ordered Mg0.625Zn0.375O [R3m, #160] by MACE-MPA-0+D3(BJ) (machine-learned potential) -> E_form -2.4 eV atom⁻¹
AsBaCd2P [P4mm, #99] by r²SCAN -> E_form -0.6 eV atom⁻¹
CGe2Pb2Ta [P3m1, #156] by PET-OMat-S (machine-learned potential) -> E_form 0.7 eV atom⁻¹
Mn2AlC2 [Cmmm] by r²SCAN (remark: doubtful: it includes the strain energy of another functional's geometry) -> E_form 0.5 eV atom⁻¹
Ga2YBN4 [Cm] by GGA-PBEsol -> E_form -0.5 eV atom⁻¹
CaMnBi2 [I-4m2] by PET-OMat-S (machine-learned potential) -> E_form -0.2 eV atom⁻¹
Ba2HfO6Pb [P4/mmm, #123] by PW91 (remark: doubtful: it includes the strain energy of another functional's geometry) -> E_form -2.6 eV atom⁻¹
ordered Sr0.5Ca0.5O [P4/mmm, #123] by r²SCAN (remark: doubtful: it includes the strain energy of another functional's geometry) -> E_form -3.1 eV atom⁻¹
Ba2Bi2Mn2O [P63/mmc, #194] by GGA-PBEsol (remark: not the ground state) -> E_form -0.8 eV atom⁻¹
Cd3HgS2Se2 [P3m1, #156] by GGA-PBE -> E_form -0.5 eV atom⁻¹
As4CMoW4 [P3m1, #156] by GGA-PBE -> E_form 0.1 eV atom⁻¹
Ge2N4Sn [Pm, #6] by r²SCAN -> E_form 0.0 eV atom⁻¹
Co2MoP2Re [Pmn21, #31] by rSCAN (remark: doubtful: it includes the strain energy of another functional's geometry) -> E_form -0.4 eV atom⁻¹
LuO3Y [P63/mmc, #194] by GGA-PBEsol -> E_form -3.6 eV atom⁻¹
ordered Sn0.3Ge0.7 [R3m, #160] by AM05 (remark: doubtful: it includes the strain energy of another functional's geometry) -> E_form 0.1 eV atom⁻¹
O2SSeSr2 [R3m, #160] by PW91 (remark: doubtful: it includes the strain energy of another functional's geometry) -> E_form -1.7 eV atom⁻¹
Si12Ta4TiZr [P2, #3] by GGA-PBEsol -> E_form -0.6 eV atom⁻¹
NbS4Te4W3 [P3m1, #156] by LDA (remark: doubtful: it includes the strain energy of another functional's geometry) -> E_form -0.6 eV atom⁻¹
Ti5CN4 [C2/m] by PET-OMat-S (machine-learned potential) -> E_form -1.6 eV atom⁻¹
As2In3Sb [I-4m2, #119] by revTPSS (remark: doubtful: it includes the strain energy of another functional's geometry) -> E_form -0.1 eV atom⁻¹
Au3Br2I [I4/mmm] by MACE-MPA-0 (machine-learned potential) (remark: doubtful: it relaxed to a cell whose proportions differ from the given one's by over 8%) -> E_form 0.0 eV atom⁻¹
AgCl2Li [R3m, #160] by PET-OMat-S+D3(BJ) (machine-learned potential) -> E_form -1.3 eV atom⁻¹
BaO6Ru2Sr [Imm2, #44] by PW91 (remark: doubtful: it includes the strain energy of another functional's geometry) -> E_form -1.8 eV atom⁻¹
ordered Sn0.125Si0.875C [Pm, #6] by LDA (remark: doubtful: it includes the strain energy of another functional's geometry) -> E_form -0.1 eV atom⁻¹